Simulation summary

When an antiparallel bilayer of GaSe-type AlSe on PtSe2 in AbC CbbC stacking (sites labeled bottom to top, uppercase for anions and lowercase for cations, strained to the same lattice parameter) is calculated with HSE06-D3(BJ) on r²SCAN+rVV10 geometries (remark: not checked against measurements), the electrostatic potential of the top vacuum region relative to the bottom one is 61.7 mV. When (111) cleavage with Mo replacing Co atoms at the fracture plane in cubic CoSi2 (Fm-3m) (C1 fluorite type, Mo density 2.05 nm⁻² (1/4 planar primitive cells), cell kept neutral, split between atomic planes 1.53 Å apart, Si as the outermost layer on each side) is calculated with r²SCAN, the unrelaxed E_sep (opening δ = 0.25 Å) is 0.381 J/m², the unrelaxed E_sep (opening δ = 0.45 Å) is 0.939 J/m², the unrelaxed E_sep (opening δ = 0.65 Å) is 1.494 J/m², the unrelaxed E_sep (opening δ = 0.9 Å) is 2.067 J/m², the unrelaxed E_sep (opening δ = 1.4 Å) is 2.763 J/m² and the unrelaxed E_sep (opening δ = 2.2 Å) is 3.149 J/m². We ran r²SCAN on r²SCAN+rVV10 geometries on a surface Ir atom (bonded to 9 Ir, and to N of the adsorbate; 1.1 Å below the adsorbate-free surface's top heavy atom) beside reacted SiH3(NEt2) (split into C4H11NSi (on Ir and O), OH (with O from the slab, with no bond to the surface) and H (on Ir)) on Ir(111)-(2×2) with 0.25 ML of O in fcc sites (areal coverage of 0.98 per square nanometer) (remark: other products may be lower) and found that its atoms-in-molecules (AIM) charge on Ir in the ground state is 0.14 e and its Ir Bader charge (core-hole state, incl. hole charge) is -0.02 e. We ran PBEsol on r²SCAN geometries on the point defect Os_W in hexagonal WC (P-6m2) (Δμ_i ≤ 0 and vacancy E_f ≥ 0 as the only bounds on the rich limits, no limits from other compounds) (remark: not checked against measurements) and found that its solution energy of Os under W-rich conditions, relative to bulk Os is 1.05 eV and its solution energy of Os under C-rich conditions, relative to bulk Os is 0.56 eV.